formula & space group & system & functional & remark & density of states within about 0.2 eV of the Fermi energy [states/eV per atom] & near-E$_{F}$ spin polarization [%] & maximum site-projected spin moment [Bohr magnetons] \\
\hline
CrTiHfN$_{3}$ & P3m1, No. 156 & (11$\bar{2}$0) slab, 9.2 Å film & r²SCAN & not the ground state & 0.304 & 5.39 & 2.928 \\